{"compound": "clean (111) facet of bixbyite-structured Y2O3", "system": "surface O atom (bonded to 3 Y, and to C of the adsorbate; 0.3 Å below the adsorbate-free surface's top heavy atom) beside intact adsorbed HCOOH, coverage 0.52 per nm²", "method": "r2SCAN+rVV10", "remark": "at best metastable, as a reacted form is lower", "shortest bond length O-Y [Å]": 2.30, "longest bond length O-Y [Å]": 2.42, "bond length O-C (to the adsorbate) [Å]": 1.42}
{"compound": "N diffusion along the Σ17 (410)[001] symmetric tilt grain boundary in fcc Cu", "method": "GGA-PBEsol", "remark": "the same calculation in r2SCAN missed its lab check", "activation energy including any defect formation (along [001]) [eV]": 0.59, "activation energy including any defect formation (along [1-40]) [eV]": 1.47, "activation energy in the easiest direction minus the bulk's [eV]": -0.49, "activation energy in the easiest direction minus the bulk's, plus the segregation energy [eV]": -1.51}
{"compound": "H-covered Ge(001)-2×1", "system": "reaction Si3H8(g) + H* → Si2H5* + SiH4(g) (exchange with a surface group; the molecule's Si atom gives one of its own H atoms to the leaving group, and takes the surface's) at a surface Sn atom next to Ge, 2.56 nm² cell", "method": "HSE06-D3(BJ)//r2SCAN+rVV10", "remark": "not checked against measurements; a lower path may exist", "activation barrier (from the adsorbed state) [eV]": 1.74, "transition-state energy (relative to the separated reactants) [eV]": 1.06, "reverse barrier (from the adsorbed products) [eV]": 2.02, "overall barrier (largest rise from any state to a later one, desorption included) [eV]": 1.74}
{"compound": "m-HfO2", "system": "complex formed by Ti at the Hf position and N at the O position, charge +2, spin 1/2, on the O site with 3 Hf at a mean 2.08 Å, about C1 symmetry", "method": "r2SCAN on HSE06 geometries", "net spin on all the Hf atoms [electrons]": 0.02, "net spin on all the N atoms [electrons]": 0.77, "net spin on all the O atoms [electrons]": 0.25, "net spin on all the Ti atoms [electrons]": -0.04}